Pd5Au in C2/m, neutral Pd vacancy (site 3 of 3), 36-atom cell, Au-rich
functional: PET-OMat-S (machine-learned potential)
defect formation energy: 0.97 eV

layered MoLiO$_{2}$ in R$\bar{3}$m, neutral antisite lithium on the molybdenum sublattice (Li$_{Mo}$), 28-atom supercell, referenced to the pure elements
functional: optB88-vdW
remark: doubtful: it includes the strain energy of another functional's geometry
defect formation energy: -2.75 eV

Ca3PtGa3Sn2 in P31m, neutral Sn-on-Ga antisite, 27-atom cell, from the pure elements
functional: GGA-PBEsol
defect formation energy: -0.10 eV

SnO$_{2}$ (stannic oxide) in Pnma, neutral hydrogen interstitial (H$_{i}$), O-rich limit, 48-atom supercell
functional: MACE-MPA-0 (machine-learned potential)
defect formation energy: -0.98 eV

CdPb$_{2}$Se$_{2}$Te in P$\bar{3}$m1, neutral hydrogen interstitial (H$_{i}$), 24-atom supercell, referenced to the pure elements
functional: r²SCAN
defect formation energy: 1.49 eV

CrHf$_{2}$Si$_{2}$ in P4/mbm, neutral oxygen interstitial (O$_{i}$), 30-atom supercell, referenced to the pure elements
functional: GGA-PBEsol
defect formation energy: -3.58 eV

Ca2IrPt3Si4 in P-4m2, neutral Ca vacancy, 30-atom cell, from the pure elements
functional: r²SCAN
defect formation energy: 3.54 eV

Al$_{4}$In$_{2}$P$_{5}$Sb in P3m1, neutral antisite phosphorus on the indium sublattice (P$_{In}$) (next to 4 P), 36-atom supercell, referenced to the pure elements
functional: HSE
remark: doubtful: it includes the strain energy of another functional's geometry
defect formation energy: 2.63 eV

In$_{5}$AsSb$_{4}$ in Cm, neutral antisite arsenic on the indium sublattice (As$_{In}$) (next to 2 As and 2 Sb), 30-atom supercell, referenced to the pure elements
functional: LDA
remark: doubtful: it includes the strain energy of another functional's geometry
defect formation energy: 1.42 eV

SnZnKCs in P2$_{1}$/m, neutral antisite tin on the zinc sublattice (Sn$_{Zn}$), 32-atom supercell, referenced to the pure elements
functional: vdW-DF2
remark: doubtful: it includes the strain energy of another functional's geometry
defect formation energy: 0.81 eV

ZnPdLaGe$_{2}$ in I$\bar{4}$m2, neutral germanium vacancy defect (Vac$_{Ge}$), 25-atom supercell, referenced to the pure elements
functional: rev-vdW-DF2
remark: doubtful: it includes the strain energy of another functional's geometry
defect formation energy: 1.23 eV

Sr6AgIn in C2/m, neutral In-on-Sr antisite (13-fold site), 32-atom cell, from the pure elements
functional: HSE
remark: doubtful: it includes the strain energy of another functional's geometry
defect formation energy: 0.30 eV